DFT results

According to BEEF-vdW, hexagonal TaB2 (+2.4% biaxial strain in the (10-10) plane, other dimensions held) has a D(E) averaged from about 0.2 eV below to about 0.2 eV above EF of 0.388 states/eV per atom, a mean carrier speed at the Fermi energy of 7.842 10⁵ m/s, a strain energy per atom of 22.57 meV atom⁻¹ and an avg. in-plane stress (+ = tension) of 15.66 GPa. At the DD-RSH-CAM level, orthorhombic ordered BaS0.2Se0.8 (space group Immm, no. 71) (+1.6% uniaxial strain along [010]) shows a computed E_gap of 3.47 eV. According to r²SCAN, tetragonal CdSnS2 (space group P4/mmm, no. 123) (on the lattice of CdPbS2) has a lowest optical phonon frequency at Γ (imaginary shown as negative) of -71.22 cm-1. According to rMS-RPBEl, LuNi4Ga (space group F-43m) has a D(E) averaged from about 0.2 eV below to about 0.2 eV above EF of 0.756 states/eV per atom. At the r²SCAN level, tetragonal ordered ZrTiGe0.5Si0.5 (space group P4mm, no. 99) (+2% biaxial strain in the (001) plane, other dimensions held) (remark: without LO-TO splitting) shows a highest optical phonon frequency at Γ of 329 cm-1. According to GGA-PBEsol, tetragonal VB (space group I41/amd, no. 141) has a D(E) averaged from about 0.2 eV below to about 0.2 eV above EF of 0.334 states/eV per atom. According to r²SCAN+D3(BJ), trigonal ordered PtS0.5Se1.25Te0.25 (space group P3m1, no. 156) (+0.5% biaxial strain in the (0001) plane) has a volume per atom of 20.8 Å3/atom. According to r²SCAN, monoclinic ordered Sr0.5Ca0.5N2 (space group C2, no. 5) (+2% uniaxial strain along [010]) has a D(E) averaged from about 0.2 eV below to about 0.2 eV above EF of 0.442 states/eV per atom, a strain energy per atom of 1.171 meV atom⁻¹ and a uniaxial normal stress (compression negative) of 1.257 GPa. At the WC level, tetragonal ordered NaAl0.5Ga0.5Se2 (space group I-42m, no. 121) shows a me* of 0.18 m₀. According to r²SCAN, anti-PbCl2-type Rb2Te has an E_form of -1.20 eV/atom. At the SevenNet-l3i5 (machine-learned potential) level, triclinic Lu3AuO6 (space group P-1, no. 2) shows a bulk modulus B0 of 153 GPa. At the PBEsol+SOC level, trigonal MgPd3Ni2 (space group P-3m1, no. 164) shows a D(E) averaged from about 0.2 eV below to about 0.2 eV above EF of 1.300 states/eV per atom, a largest local magnetic moment (spin contribution) of 0.572 Bohr magnetons and a largest magnitude of the atomic orbital moment μL of 0.076 Bohr magnetons. According to HSE, tetragonal NaPtPS4 (space group I4/mcm, no. 140) has an E_form of -0.69 eV/atom. According to GGA-PBEsol, Ag2Al2SSe3 (space group C2) has an E_form of -0.62 eV/atom. According to MACE-MPA-0 (machine-learned potential), rhombohedral Sc6TaO12 (space group R-3, no. 148) has a volume per atom of 11.8 Å3/atom. At the rev-vdW-DF2 level, Hf3Pt2 (space group P-3m1) shows a volume per atom of 20.8 Å3/atom. According to OFR2, tetragonal Ru2NiGa (space group P4/mmm, no. 123) has an E_form of -0.05 eV/atom. According to LAK, trigonal ordered Sn0.25Ge0.125Si0.625 (space group P3m1, no. 156) has an E_form of 0.19 eV/atom. According to r²SCAN, rhombohedral In4AlN4Sb (space group R3m, no. 160) has a D(E) averaged from about 0.2 eV below to about 0.2 eV above EF of 0.111 states/eV per atom. At the PET-OMat-S (machine-learned potential) level, trigonal In4N3As (space group P3m1, no. 156) (-2.4% uniaxial strain along [0001]) (remark: without LO-TO splitting) shows a highest optical phonon frequency at Γ of 515 cm-1. According to GGA-PBEsol, tetragonal PdAuIn2 (space group P4/mmm, no. 123) (at 5 GPa) has a D(E) averaged from about 0.2 eV below to about 0.2 eV above EF of 0.246 states/eV per atom and a mean carrier speed at the Fermi energy of 11.19 10⁵ m/s. According to evGW0@PBEsol, KNaO (space group P4/nmm) has a computed E_gap of 4.53 eV. According to PET-OMat-S (machine-learned potential), trigonal KGeAs (space group P3m1, no. 156) has a bulk modulus B0 of 28 GPa. At the r²SCAN+SOC level, tetragonal ordered In0.75Ga0.25As (space group P-4m2, no. 115) shows a volume per atom of 27.0 Å3/atom. At the r²SCAN+D3(BJ) level, InGa2Te2Se (space group Cm) shows a lattice parameter a of 17.44 Å, a b-axis lattice constant of 4.069 Å, a length of lattice vector c of 10.98 Å, a mass per unit volume of 5.310 g/cc, an average nearest-neighbor distance of 2.563 Å and a lattice angle β of the conventional cell of 109.1 °. According to MACE-MPA-0 (machine-learned potential), tetragonal CaFe2SiP (space group I4mm, no. 107) has a C44 of 89.55 GPa, a Poisson's ratio νH in the Hill approximation of 0.217, an isotropic aggregate VP of 6.787 km/s, a transverse elastic wave velocity in the polycrystal of 4.082 km/s and a ΘD (elastic) of 546.8 K. At the r²SCAN+D3(BJ)-ATM level, orthorhombic BaCdPt2In (space group F222, no. 22) shows a computed E_gap of 0.00 eV. At the PET-OMat-S (machine-learned potential) level, tetragonal TaNbWZn (space group I4/mmm, no. 139) shows a Hill shear modulus of 79.24 GPa, a Hill-averaged Young's modulus of 207.4 GPa, a largest normal-mode wavenumber at the simulation cell's Brillouin-zone center of 224.2 cm-1, a Nb2WZn–Ta2WZn mixing energy (P4/mmm endmembers as reference) of 0.857 meV atom⁻¹, a Poisson's ratio νH in the Hill approximation of 0.309 and an isotropic aggregate VP of 4.702 km/s. At the PBEsol+DMFT level, monoclinic MnRuP4 (space group P2/m, no. 10) (on the lattice of MnRuAs4) shows a largest paramagnetic-state d-shell local moment at long times of 1.602 Bohr magnetons, a max. instantaneous d moment of 2.377 Bohr magnetons and a QP mass enhancement of 3.129. At the PET-MAD-S 1.6 (machine-learned potential) level, tetragonal SrRuRhAs2 (space group I-4m2, no. 119) shows a bulk modulus B0 of 78 GPa. At the GGA-PBEsol level, monoclinic Ca6S5Se (space group C2/m, no. 12) (-3% uniaxial strain along [100]) shows a static dielectric constant ε0 of 11.6. At the LDA level, tetragonal Ga2BP3 (space group I-4m2, no. 119) shows a volume per atom of 16.9 Å3/atom.